Calculated properties

Crystal	System	Theory	Remark	Mean nearest-neighbor distance of Pb [Å]	Displacement of Pb from the lattice site [Å]	Magnetic moment per dopant [μB]	Mean nearest-neighbor distance of the replaced atom in the undoped host [Å]
Pb-doped InP (F-43m, 6.25% of In sites substituted, 1.2×10²¹ cm⁻³)	charge-neutral periodic doping, cell fixed to the undoped r2SCAN+rVV10 lattice, dopant site symmetry -43m	r2SCAN	not checked against measurements	2.696	0.00	0.92	2.549